* thallium nickel plutonium fluoride (TlNiPuF6) (P-31c): HSE06 sizes of the largest moments within atomic spheres (Pu) 4.39 μB, sizes of the largest moments within atomic spheres (Ni) 1.76 μB
* MgMnCm2O6 (P21/c): HSE06 sizes of the largest moments within atomic spheres (Cm) 6.42 μB, sizes of the largest moments within atomic spheres (Mn) 2.62 μB
* sodium uranium titanium nitride (Na4U3TiN8) (C2): HSE06 sizes of the largest moments within atomic spheres (U) 0.90 μB
* BaInCrF6 (P3m1): HSE06 sizes of the largest moments within atomic spheres (Cr) 2.42 μB
* strontium nickel ruthenium oxide (Sr6Ni2RuO12) (C2/m): HSE06 sizes of the largest moments within atomic spheres (Ru) 1.60 μB, sizes of the largest moments within atomic spheres (Ni) 0.88 μB, sizes of the largest moments within atomic spheres (O) 0.18 μB
* Co2O8P2Sr (P-1): HSE06 sizes of the largest moments within atomic spheres (Co) 2.56 μB
* cobalt iron fluoride (CoFeF4) (Pnc2): HSE06 sizes of the largest moments within atomic spheres (Fe) 3.48 μB, sizes of the largest moments within atomic spheres (Co) 2.65 μB
* rubidium rhenium oxide (Rb3Re2O8) (R-3m): HSE06 sizes of the largest moments within atomic spheres (Re) 0.18 μB
* CuO8S2Zn (C2/m): HSE06 sizes of the largest moments within atomic spheres (Cu) 0.80 μB
* sodium vanadium chloride (NaV3Cl8) (R-3m): HSE06 sizes of the largest moments within atomic spheres (V) 2.29 μB
* ClNPa (Pmmn): HSE06 sizes of the largest moments within atomic spheres (Pa) 0.70 μB
* La5Ta2O12 (C2/m): HSE06 sizes of the largest moments within atomic spheres (Ta) 0.17 μB
* lithium protactinium hafnium sulfide (Li4PaHf3S8) (R-3m): HSE06 sizes of the largest moments within atomic spheres (Pa) 0.66 μB
* thallium mercury manganese chloride (TlHgMn2Cl8) (P-1): HSE06 sizes of the largest moments within atomic spheres (Mn) 4.10 μB
* bismuth cobalt fluoride (BiCo2F9) (C2): HSE06 sizes of the largest moments within atomic spheres (Co) 3.18 μB, sizes of the largest moments within atomic spheres (F) 0.13 μB
* barium platinum niobium oxide (Ba2Pt3NbO12) (C2): HSE06 sizes of the largest moments within atomic spheres (O) 0.46 μB, sizes of the largest moments within atomic spheres (Pt) 0.30 μB